r2SCAN meta-GGA run on single-layer SnS with the SnS structure, in a form with no polar shift, on its own relaxed lattice (remark: not checked against measurements) finished: energy relative to the polar form = 72.24 meV per 4-atom cell
r²SCAN+rVV10 run on single SnSe sheet adopting the SnS crystal structure, at -2% strain along the zigzag axis with the other axis held, in a form with no polar shift, on the polar form's lattice (remark: not checked against measurements) finished: energy relative to the polar form = 72.58 meV per 4-atom cell